{"formula": "cubic perovskite BaNbO₃(310) surface", "xc": "r2SCAN meta-GGA", "surface energy [J/m²]": 1.46}
{"formula": "Er₂MgSe₄ spinel", "xc": "r2SCAN+rVV10", "density [g/cm³]": 5.91, "energy above competing phases [meV/atom]": 2}